Computed values

[DFT (r2SCAN)] Y2Al2Sn in P4/mbm: real permittivity ε′ at 633 nm = -2.0, imaginary part of the dielectric constant at a wavelength of 633 nm = 24
[DFT (r2SCAN)] Pd5Pt4In4 in I4/m: real permittivity ε′ at 633 nm = -7.3, imaginary part of the dielectric constant at a wavelength of 633 nm = 16
[DFT (r2SCAN)] Sc4Sb2N in I4/mmm: Fermi-level density of states g(EF) in the presence of SOC = 0.75 per eV per atom
[DFT (r2SCAN)] CrFe2 in P-3m1: orbital-resolved DOS at EF for Cr 3d (eV⁻¹ per Cr atom) = 1.29, orbital-resolved DOS at EF for Fe 3d (eV⁻¹ per Fe atom) = 0.45
[DFT (r2SCAN)] CaPd2Si2 in I4/mmm: electronic DOS at the Fermi energy = 0.51 per eV per atom
[r2SCAN shifted to the HSE06 gap] GdScV2O8 in I-4m2: RI (long-wavelength limit) = 2.11, electronic dielectric constant = 4.43, index of refraction at 589 nm = 2.17, Δn (long-wavelength limit) = 0.173, birefringence at a wavelength of 589 nm = 0.189, Abbe value = 26
[r2SCAN+rVV10 shifted to the HSE06 gap] alpha-beryllium iodide in Ibam: photon energy hν at the 1 per micron onset of direct absorption = 5.17 eV, theoretical onset–gap separation (E_onset − E_gap) = 0.39 eV, photon energy hν at the 10 per micron onset of direct absorption = 5.69 eV, optical absorption coefficient for vertical transitions at a wavelength of 589 nm = 0.00 per μm, photovoltaic efficiency limit of a 0.5 μm film from direct optical transitions = 0.0 %
[DFT (r2SCAN)] Y2Cu4ZnSi3 in P-4m2: real permittivity ε′ at 633 nm = -1.1, imaginary part of the dielectric constant at a wavelength of 633 nm = 13